DFT results

| Compound | Symmetry | Theory | Result |
|---|---|---|---|
| CsTe₄Se₂ | P1 | AMSET without the carriers' screening of phonons (r2SCAN's bands fitted to HSE06's, with spin-orbit coupling) | fraction of hole scattering due to polar phonons in the pure crystal at 600 K 91 %; AMSET p-type PF_best/PF_worst at 600 K and the optimal doping for the best axis 1.8; AMSET best-axis power factor S²σ at optimal hole doping at 600 K 1.6 μW/(cm K²); electrical conductivity σ computed with AMSET for 10¹⁹ cm⁻³ hole doping at 600 K 2 S/cm; hole drift mobility μ computed using AMSET at a carrier density of 10¹⁹ cm⁻³ and 600 K 1 cm²/(V s) |
| K₅BiO₅ | C2 | r2SCAN | atomic volume 19.8 Å³/atom |